Simulation summary

At the vdW-DF2 level, NH₂ on F-terminated TiN(111), with a full F layer occupying the next N layer's sites (intact molecule, surface coverage 1.08 nm^-2) (remark: an idealized termination; a bond of the surface opens) shows a shortest bond length between an N atom of the adsorbate and an Ti atom of the surface of 2.19 Å.